DFT-r2SCAN gives Zn2NF (Fddd) a volume of 11 Å³ per atom.
MACE-MPA-0 (machine-learned potential) predicts that H1 K1 S1 (Cc, monoclinic) has a volume of 30 Å³ per atom.
DFT-HSE06 predicts that Ba2Al3GaO8 (P3) has a volume of 15 Å³ per atom.
DFT (LDA) gives Al1 Au1 Cu1 In1 Te4 (I4̄, tetragonal) a volume of 29 Å³ per atom.